Calculated properties

Boltzmann equation in r2SCAN+U predicts that PbV4O9 (space group P4/n) (temperature: 300) has an average frequency-normalised phonon broadening at 300 K at the r2SCAN+U level of 1.9 % and an off-diagonal share of the phonon thermal conductivity at 300 K in an r2SCAN+U BTE calculation of 10.68 %.
Boltzmann equation in r2SCAN+U gives radium chromium vanadium oxide (RaCr2VO6) (space group Cmc2_1, #36) (temperature: 300) an average frequency-normalised phonon broadening at 300 K at the r2SCAN+U level of 1.3 % and an off-diagonal share of the phonon thermal conductivity at 300 K in an r2SCAN+U BTE calculation of 4.01 %.
Boltzmann equation in r2SCAN+U gives langbeinite-type Cs2Mg2W3O12 (temperature: 300) an average frequency-normalised phonon broadening at 300 K at the r2SCAN+U level of 8.5 %.
Boltzmann equation in r2SCAN+U predicts that calcium ytterbium vanadium oxide (Ca3YbVO5) (space group Cm, #8) (temperature: 300) has an average frequency-normalised phonon broadening at 300 K at the r2SCAN+U level of 1.6 % and an off-diagonal share of the phonon thermal conductivity at 300 K in an r2SCAN+U BTE calculation of 2.84 %.
Boltzmann equation in r2SCAN+U gives KPb4V3O12 (space group P63) (temperature: 300) an average frequency-normalised phonon broadening at 300 K at the r2SCAN+U level of 15.6 %.
Boltzmann equation in r2SCAN+U predicts that V6Si4O17 (space group P1, #1) (temperature: 300) has an average frequency-normalised phonon broadening at 300 K at the r2SCAN+U level of 1.1 % and an off-diagonal share of the phonon thermal conductivity at 300 K in an r2SCAN+U BTE calculation of 6.58 %.
Boltzmann equation in r2SCAN+U gives samarium manganese oxide (Sm7Mn9O28) (space group Pm, #6) (temperature: 300) an average frequency-normalised phonon broadening at 300 K at the r2SCAN+U level of 4.4 % and an off-diagonal share of the phonon thermal conductivity at 300 K in an r2SCAN+U BTE calculation of 41.56 %.
Boltzmann equation in r2SCAN+U gives KMnFeO4 (space group P21/m) (temperature: 300) an average frequency-normalised phonon broadening at 300 K at the r2SCAN+U level of 1.5 % and an off-diagonal share of the phonon thermal conductivity at 300 K in an r2SCAN+U BTE calculation of 4.61 %.
Boltzmann equation in r2SCAN+U gives Ba6Ni5O15 (space group R32) (temperature: 300) an average frequency-normalised phonon broadening at 300 K at the r2SCAN+U level of 6.3 % and a relative coherence contribution to the lattice thermal conductivity at 300 K (r2SCAN+U) of 23 %.
Boltzmann equation in r2SCAN+U gives calcium vanadium oxide (CaV4O9) (space group P4/n, #85) (temperature: 300) an average frequency-normalised phonon broadening at 300 K at the r2SCAN+U level of 1.1 % and an off-diagonal share of the phonon thermal conductivity at 300 K in an r2SCAN+U BTE calculation of 5.55 %.
Boltzmann equation in r2SCAN+U gives cobalt vanadium oxide (Co2V2O7) (space group P2_1/c, #14) (temperature: 300) an average frequency-normalised phonon broadening at 300 K at the r2SCAN+U level of 1.9 % and an off-diagonal share of the phonon thermal conductivity at 300 K in an r2SCAN+U BTE calculation of 9.40 %.
Boltzmann equation in r2SCAN+U gives ErBiV2W2O12 (space group P2_1, #4) (temperature: 300) an average frequency-normalised phonon broadening at 300 K at the r2SCAN+U level of 2.1 % and an off-diagonal share of the phonon thermal conductivity at 300 K in an r2SCAN+U BTE calculation of 16.33 %.
Boltzmann equation in r2SCAN+U gives titanium vanadium oxide (Ti5V2O13) (space group P-1, #2) (temperature: 300) an average frequency-normalised phonon broadening at 300 K at the r2SCAN+U level of 4.1 % and an off-diagonal share of the phonon thermal conductivity at 300 K in an r2SCAN+U BTE calculation of 33.19 %.
Boltzmann equation in r2SCAN+U predicts that nickel tantalum oxide (NiTaO4) (space group I4_1md, #109) has an average frequency-normalised phonon broadening at 300 K at the r2SCAN+U level of 1.8 %.
Boltzmann equation in r2SCAN+U gives TaVO4 (space group P42) (temperature: 300) an average frequency-normalised phonon broadening at 300 K at the r2SCAN+U level of 1.7 %.
Boltzmann equation in r2SCAN+U predicts that Pb4HfMo3O15 (space group P21) (temperature: 300) has an average frequency-normalised phonon broadening at 300 K at the r2SCAN+U level of 12.1 %.